DFT results

We ran r²SCAN on BaIr4Si4 (I4/m) and found that its formation energy is -0.82 eV/atom.

We ran AM05 on Fe3Co3Ni2 (Fmmm, No. 69) (remark: doubtful: it includes the strain energy of another functional's geometry) and found that its formation energy is -0.01 eV/atom.

When BaO2 (Pnma, No. 62) is calculated with r²SCAN, the formation energy is -2.06 eV/atom. Measurements on BaO2 (tetragonal, I4/mmm) find a formation enthalpy of -644 kJ/mol, or -2.22 eV/atom.

We ran r2SCAN+D3(BJ) on ScAsS3 (P2_1/m, No. 11) and found that its formation energy is -1.23 eV/atom.

When Mn4Co6SiGe (Amm2) is calculated with SevenNet-l3i5 (machine-learned potential), the formation energy is -0.18 eV/atom.

We ran MACE-MPA-0 (machine-learned potential) on Fe2Co3Pt3Ni4 (P-1, No. 2) and found that its formation energy is -0.07 eV/atom.

We ran AM05 on NbW2Mo (Immm, No. 71) (remark: doubtful: it includes the strain energy of another functional's geometry) and found that its formation energy is -0.08 eV/atom.

We ran PET-MAD-S 1.6 (machine-learned potential) on In5Bi (R32, No. 155) and found that its formation energy is 0.04 eV/atom.

When Mn8GaGe3 (Amm2) is calculated with r²SCAN, the formation energy is -0.13 eV/atom.

We ran HSE on Hf2TiN (Immm) (remark: doubtful: it includes the strain energy of another functional's geometry) and found that its formation energy is -0.99 eV/atom.

When Hf2MoRu (P4/mmm) is calculated with r2SCAN+SOC (remark: doubtful: it includes the strain energy of another functional's geometry), the formation energy is -0.42 eV/atom.

When Hf2TiGe2 (P4/mbm, No. 127) is calculated with optB88-vdW, the formation energy is -0.61 eV/atom.

We ran LDA on MgTa2S4 (Pnnm, No. 58) (remark: doubtful: it includes the strain energy of another functional's geometry) and found that its formation energy is -1.41 eV/atom.

When AuAgCuIn3 (C2/m, No. 12) is calculated with r2SCAN+SOC (remark: doubtful: it includes the strain energy of another functional's geometry), the formation energy is -0.02 eV/atom.

When TaP (I4_1md, No. 109) is calculated with LDA (remark: doubtful: it includes the strain energy of another functional's geometry), the formation energy is -1.04 eV/atom.

We ran GGA-PBEsol on Ti2CrCN2 (Immm, No. 71) and found that its formation energy is -1.17 eV/atom.